Computed values

Co1 Mn1 Ni5 Pt1 (space group P4/mmm) / r2SCAN+rVV10 / net moment 1.21 μB/atom
Au1 Ni4 (space group R-3m), at 2 gigapascals / HSE06 hybrid DFT (remark: doubtful: the cell isn't fully relaxed) / net moment 0.74 μB/atom
Ba2 Fe1 Li1 (space group R3m) / r2SCAN meta-GGA / net moment 0.00 μB/atom
Cl1 Fe1 K1 O6 (space group P312) / HSE06 hybrid DFT / net moment 0.22 μB/atom